First-principles data

Calculations on La substituting for Ca in CaAgTaS4 [Cmcm] (1 in 4) with r2SCAN meta-GGA yield an energy of substitution of 0.33 eV. Calculations on substitutional aluminum on the magnesium site (AlMg) in MgWRh6 [P4/mmm] (1 in every 4 substituted) with r²SCAN+SOC yield an energy of substitution of -1.14 eV. With WC, we obtain for a (10-10) slab of CdSn3Se4 [R-3m] (film thickness 3.6 Å) an electron affinity of 4.45 eV. Calculations on substitutional indium on the gallium site (InGa) in Ca2GaAl [Cmcm] (1 in every 8 substituted) with HSE06 hybrid DFT (remark: doubtful: it includes the strain energy of another functional's geometry) yield an energy of substitution of 0.14 eV. With HSE06 hybrid DFT, we obtain for a (110) slab of TaCu2Al [P4/mmm] (film thickness 6.1 Å) (remark: doubtful: it includes the strain energy of another functional's geometry) a surface energy per unit area of 1.96 J/m². Calculations on a two-dimensional (2D) nanosheet of Hf2ZrTiSe8 [P2] (layer count 2) with DFT-LDA yield an electron affinity of 5.58 eV. With r²SCAN+rVV10, we obtain for substitutional calcium on the ytterbium site (CaYb) in Yb3Pd4 [R-3] (1 in every 12 substituted) a density of states N(E) averaged over approximately E_F ± 0.4 eV of 6.395 states/eV per atom. Calculations on Cr2CoNi5 [I4/mmm] with GGA-PBEsol (remark: doubtful) yield a D_calc of 8.923 g/cm³, an average nearest-neighbor distance of 2.456 Å, an a-axis length of 4.912 Å, a length of lattice vector c of 7.040 Å, an average nearest-neighbor distance around Ni (CN = 12) of 2.467 Å and an average nearest-neighbor distance around Co (CN = 12) of 2.467 Å. Calculations on Ba2PtCuZn6 [R-3m] with GGA-PBEsol yield a lowest zone-center optical phonon frequency (negative if imaginary) of 44.56 cm-1. Calculations on Ca3PClI2 [P4/mmm] with PBEsol+D3(BJ) yield a direction-averaged hole mass m_h (harmonic mean) of 0.287 m_0, an isotropic shear modulus μ (Hill approximation) of 25.32 GPa, a Young's modulus (Voigt–Reuss–Hill average) of 62.86 GPa, an elastic constant C11 of 104.4 GPa, an elastic constant C12 of 14.06 GPa and an elastic constant C13 of 7.75 GPa. Calculations on Zr2MoSi6 [C222] with HSE06 hybrid DFT (remark: doubtful: it includes the strain energy of another functional's geometry) yield an E_form of -0.52 eV/atom. Calculations on the neutral lithium interstitial (Li_i) in ZrSnS3Te [P3m1] (24-atom simulation cell, with respect to the elemental phases) with OFR2 (remark: doubtful: it includes the strain energy of another functional's geometry) yield a ΔE_f of -1.55 eV. With r²SCAN+rVV10, we obtain for P substituting for S (next to 3 Mo) in MoTaS4 [P-6m2] (1 in 16) a density of states N(E) averaged over approximately E_F ± 0.4 eV of 0.449 states/eV per atom. With r2SCAN meta-GGA, we obtain for Cs3ReO4 [I-42m] a mean atomic volume of 24.1 Å³/atom. With GGA-PBEsol, we obtain for a (110) slab of AgAsO3 [C2/m] (film thickness 8.2 Å) an ionization energy of 5.91 eV. With DFT-LDA, we obtain for Rb2KNaCu2As2 [Pm] (remark: doubtful: it includes the strain energy of another functional's geometry) a mixing enthalpy with respect to Ama2 RbKCuAs and Ama2 RbNaCuAs of -4.497 meV atom⁻¹.